DFT results

Calculations on a (0 1 0) slab of Al<sub>2</sub>B<sub>2</sub>N<sub>3</sub>As (space group Cm, No. 8) (5.3 Å film) with DFT-r2SCAN yield an ionization potential of 5.41 eV.

With DFT-PBEsol, we obtain for a (0 0 1) slab of La<sub>2</sub>Se<sub>3</sub> (space group P2<sub>1</sub>/m, No. 11) (8.4 Å film) an ionization potential of 3.90 eV.

Calculations on a (0 1 0) slab of TlSbO<sub>4</sub> (space group Cmmm, No. 65) (10.8 Å film) with DFT-PBEsol yield an ionization potential of 7.33 eV.

Calculations on a 2D slab of PbO (space group P6<sub>3</sub>mc, No. 186) (2 layers) with rVV10 (remark: doubtful) yield an ionization potential of 4.48 eV.

With DFT (LDA), we obtain for a (11-20) slab of BiInTe<sub>2</sub> (space group R-3m, No. 166) (9.0 Å film) an ionization potential of 4.42 eV.

Calculations on a (0 1 0) slab of InMgLiO<sub>3</sub> (space group Imm2, No. 44) (6.4 Å film) with DFT-HSE06 yield an ionization potential of 6.21 eV.

With r2SCAN+D3(BJ), we obtain for the (101) surface of Ba4AsP (space group P4/mmm) (8.8 Å film) an ionization potential of 1.88 eV.

Calculations on a (1 1 0) slab of B2 CsH (7.9 Å film) with DFT-r2SCAN yield an ionization potential of 2.99 eV.

With DFT-r2SCAN, we obtain for a (1 1 0) slab of CrGeO<sub>4</sub> (space group I4<sub>1</sub>md, No. 109) (4.4 Å film) an ionization potential of 7.11 eV.

With DFT-HSE06, we obtain for the (100) surface of LiSr2RuO6 (space group I4/m) (5.4 Å film) an ionization potential of 6.59 eV.

Calculations on a 2D slab of MoWSeTe<sub>3</sub> with DFT-HSE06 (remark: doubtful) yield an ionization potential of 5.41 eV.

With r2SCAN-L, we obtain for a 2D slab of ZrHfSSe<sub>3</sub> an ionization potential of 5.95 eV.